gas-phase fragmentation [P(SH)]⁺ → P⁺ + SH | ωB97M-V//ωB97X-D3(BJ) (remark: not checked against measurements) | dissociation energy at 0 K 4.88 eV
Pd⁻ + O dissociation channel of gas-phase PdO⁻ | ωB97M-V//ωB97X-D3(BJ) (remark: not checked against measurements; unsure, as CCSD(T) disagrees) | dissociation energy at 0 K 3.35 eV
gas-phase dissociation CF2=CFCH=CH2⁻ → C2F3 + C2H3⁻, parent molecule: 1,1,2-trifluoro-1,3-butadiene | ωB97M-V//ωB97X-D3(BJ) (remark: not checked against measurements) | dissociation energy at 0 K 4.69 eV
gas-phase dissociation Zr(vinyl)(OMe)3⁻ → Zr(OMe)3 + C2H3⁻ | ωB97M-V//ωB97X-D3(BJ) (remark: not checked against measurements; the ion is at best metastable) | dissociation energy at 0 K 2.43 eV
the gas-phase dissociation MoO(acac)2⁻ → Mo(acac)2⁻ (rearranged) + O, acac: acetylacetonato | ωB97M-V//ωB97X-D3(BJ) (remark: not checked against measurements; a ground state's spin is unsure) | dissociation energy at 0 K 5.82 eV
the gas-phase dissociation GeMeEt⁻ → GeEt⁻ + CH3 | ωB97M-V//ωB97X-D3(BJ) (remark: not checked against measurements) | dissociation energy at 0 K 2.49 eV
gas-phase dissociation SiF3(hfac)⁺ (rearranged) → SiF2(hfac) + F⁺, hfac: hexafluoroacetylacetonato | ωB97M-V//ωB97X-D3(BJ) (remark: not checked against measurements) | dissociation energy at 0 K 11.43 eV
gas-phase dissociation hmds⁺ (rearranged) → (CH3)3SiN + SiMe3⁺, parent molecule: bis(trimethylsilyl)aminyl radical | ωB97M-V//ωB97X-D3(BJ) (remark: not checked against measurements) | dissociation energy at 0 K 4.94 eV
cleavage of free IrF(CO)3⁺ into Ir(CO)3 and F with the charge retained on the F fragment | ωB97M-V//ωB97X-D3(BJ) (remark: not checked against measurements) | dissociation energy at 0 K 13.25 eV
gas-phase elimination of the OH⁻ anion from WF5(OH)⁻ to leave WF5 | ωB97M-V//ωB97X-D3(BJ) (remark: not checked against measurements) | dissociation energy at 0 K 5.12 eV
gas-phase dissociation ZrCpMe⁺ → ZrCp + CH3⁺ | ωB97M-V//ωB97X-D3(BJ) (remark: not checked against measurements; a ground state's spin is unsure) | dissociation energy at 0 K 7.13 eV
the gas-phase dissociation Sn(OtBu)4⁺ (rearranged) → Sn(OtBu)3 + OtBu⁺ (rearranged) | ωB97M-V//ωB97X-D3(BJ) (remark: not checked against measurements) | dissociation energy at 0 K 0.95 eV
the gas-phase dissociation CF3COF⁻ → CF2CFO⁻ + F, parent molecule: trifluoroacetyl fluoride | ωB97M-V//ωB97X-D3(BJ) (remark: not checked against measurements) | dissociation energy at 0 K 3.40 eV
Cl⁻ + TaCl4 dissociation channel of isolated TaCl5⁻ | ωB97M-V//ωB97X-D3(BJ) (remark: not checked against measurements) | dissociation energy at 0 K 2.67 eV
the gas-phase dissociation tBuNH2⁺ → tBu⁺ + NH2, parent molecule: tert-butylamine | ωB97M-V//ωB97X-D3(BJ) (remark: not checked against measurements) | dissociation energy at 0 K 1.68 eV
gas-phase dissociation GaMeBr2⁺ → GaMeBr + Br⁺ | ωB97M-V//ωB97X-D3(BJ) (remark: not checked against measurements) | dissociation energy at 0 K 5.60 eV